Crystal, Space group, Case, Functional, Remark, Result
(100)-oriented La₅Sn₃ surface, I4/mcm, La termination above Sn, DFT (r2SCAN), -, displacement of surface lanthanum atoms away from the middle of the slab -0.28 Å
(010)-oriented B₄MnW₃ surface, Pmm2, W₂B₂ termination above WMnB₂, DFT (r2SCAN), -, E_vac − EF 4.78 eV
berlinite (AlO₄P), P3₁21, "Cl-on-O substitution (Cl(O)), 6c lattice site at (0.16, 0.74, 0.78) in reduced coordinates", hybrid DFT (HSE06), -, (1-/1+) transition level above the valence band 5.09 eV; (1-/1+) transition level below the conduction band 2.62 eV
Cu2CdGeTeS3, Cm, Ge vacancy, r²SCAN with HSE06 band edges, -, (1+/2+) double donor level above the valence band 0.55 eV; (1+/2+) double donor level below the conduction band 0.65 eV
Ba2Sb3, P21/c, "(001) surface, ending in half a plane of Ba over half a plane of Ba and Sb", r²SCAN+rVV10, -, mean of the two principal surface stresses (tension positive) -0.1 N/m
B20 GeMn, -, isolated Ta solute atom, DFT (r2SCAN), it replaces Mn; with a chemical potential of -0.31 eV for the replaced atom, enthalpy of solution from the pure element -0.40 eV
Ag₂O₇W₂, P1̄, "Ag vacancy (V(Ag)), lattice site 2i, frac. coords [0.22, 0.83, 0.54]", r²SCAN with HSE06 band edges, further charges may be stable, no-phonon line energy for electron trapping by the defect in charge state 0 2.31 eV; relaxation energy for electron capture in charge state 0 0.38 eV; average phonon energy ⟨ħω⟩ for electron trapping at a defect of charge 0 65 meV; classical electron capture barrier for charge state 0 2.50 eV; peak photon energy emitted if electron capture by the 0 charge state is radiative 1.94 eV; emission FWHM at 300 K for electron capture in charge state 0 0.40 eV
(101̄0)-oriented Os₂Zr surface, P6₃/mmc, Zr₂Os termination above 2 Os, DFT (r2SCAN), -, E_vac − EF 3.94 eV
CaRhY, I4mm, -, r²SCAN+rVV10, -, magnetisation μ0M 0.014 T; spin polarization P at the Fermi energy -27 %
β-P₄Ru, P1̄, "P vacancy (V(P)), lattice site 2i, frac. coords [0.27, 0.43, 0.45]", r²SCAN with HSE06 band edges, further charges may be stable, unpaired electron count at charge 0 1; unpaired electron count at charge -2 1; unpaired electron count at charge -3 0.00
Al₄GeO₈, C2/m, "Ge vacancy (V(Ge)), at the chemical potential limit most favorable to the defect", r²SCAN with HSE06 band edges, further charges may be stable, formation energy at the VBM for charge state +2 6.63 eV; formation energy at the VBM for charge state +1 7.09 eV; formation energy at the VBM for charge state 0 9.07 eV; formation energy at the VBM for charge state -1 10.87 eV; formation energy at the VBM for charge state -2 13.15 eV; formation energy at the VBM for charge state -3 15.83 eV
thiospinel CuIr₂S₄, Fd3̄m, "neutral S vacancy (V(S)), S-rich growth conditions", DFT (r2SCAN), -, E_f 2.54 eV